Computed values

PBEsol predicts that Au₂HgGeTe₄ in I-42m, no. 121 has a ΔH_f of -0.03 eV per atom.

HSE06 predicts that BaN3Cl in P21/m has a calculated energy gap of 5.41 eV.

r2SCAN gives the Hf-Mo-In compound Hf₂MoIn in P4/mmm, no. 123 a ρ(300 K) of 31.0 μΩ·cm.

WC gives La₃ZnN (lanthanum zinc nitride) in P4/mmm, no. 123 a cell volume per atom of 23.6 Å^3/atom.

r2SCAN predicts that MAX-phase V₂GaC (+1.5% biaxial strain in the (0001) plane) has an out-of-plane strain ε_⊥ for the (0001) orientation of -1.161 %.

PET-MAD-S 1.6 (machine-learned potential) predicts that Sn₂PbSi (tin lead silicide) in P3m1, no. 156 (at 3 GPa) has a minimum optical phonon frequency ω_min at the Γ point (imaginary modes negative) of 18.70 cm^-1.

LC-ωPBE gives A-type Y2O3 in P-3m1 a calculated energy gap of 11.30 eV. Experiment gives Y2O3 (Ia-3) a band gap of 5.5 eV.

TASK gives D03 Fe₃Al (+1% biaxial strain in the (001) plane) a magnetic moment per atom of 1.95 μB/atom. Experimentally, unstrained Fe3Al (Fm-3m) has a saturation moment per atom of 1.3 μB.

PBEsol predicts that the Ti-Ru-Al compound TiRu₂Al₃ in Pm, no. 6 has a ΔH_f of -0.45 eV per atom.

optPBE-vdW predicts that Bi3SbSe3Te3 in R3m has an effective mass of electrons of 0.14 mₑ.

PET-MAD-S 1.6 (machine-learned potential) gives the Ta-Pt-Al compound TaPtAl in F-43m, no. 216 a bulk modulus of 172 GPa.

r2SCAN gives Hg₈Se₃Te₅ in P3m1, no. 156 a cell volume per atom of 33.3 Å^3/atom.

PET-OMAD-S+D3(BJ) (machine-learned potential) predicts that Cu₂InGaS₄ (copper indium gallium sulfide) in I-4, no. 82 has a lattice thermal conductivity at 300 K, averaged over x, y and z of 7.468 W/(m K), a phonon thermal conductivity κ_ph in the plane normal to c at 300 K of 7.575 W/(m K), a lattice thermal conductivity parallel to c (300 K) of 7.253 W/(m K) and a mean phonon thermal conductivity κ_ph at 300 K, excluding phonon-isotope scattering of 7.522 W/(m K).

r2SCAN gives the Ag-Sn-Bi compound Ag₄SnBi in P4/mmm, no. 123 a mass density of 10.04 g cm⁻³, a ⟨d_NN⟩ of 2.940 Å, a lattice constant a of 3.703 Å, a c-axis lattice parameter of 9.159 Å and a mean Bi-site bond distance (CN = 10) of 3.117 Å.

optB88-vdW gives TiVGe in P4/nmm (+3.6% shear strain between [001] and [110]) a mean density of states in a window of roughly ±0.2 eV centred on E_F of 0.575 states/eV per atom.

r2SCAN predicts that MgIn₂Te₄ (magnesium indium telluride) in I4/m, no. 87 has a ΔH_f of -0.55 eV per atom.